DFT results

formula & symmetry & method & result & experiment \\
\hline
monoclinic Ag2 La2 Rh1 & C2/m, No. 12 & DFT (r2SCAN) & colour CIELAB (L*) 75; colour CIELAB (a*) 2; colour CIELAB (b*) -1; colour CIELAB (C*) 3 & - \\
DyGaO3 & Pnma & DFT (r2SCAN) & mean electron mass 0.45 electron masses & - \\
orthorhombic Al1 Au8 Hf2 & Immm, No. 71 & DFT (r2SCAN) & plasma frequency 4.43 eV; rms Fermi velocity 6.94 ×10⁵ m/s; resistivity times mean free path 18.3 ×10⁻¹⁶ Ω m²; lowest plasma frequency 2.63 eV; highest plasma frequency 5.64 eV; resistivity times mean free path along best axis 11.8 ×10⁻¹⁶ Ω m² & - \\
SrPt3P & Cmcm & DFT (r2SCAN) & calculated band gap 0.00 eV & SrPt3P (P4/nmm): band gap 0 eV (a metal, no gap) \\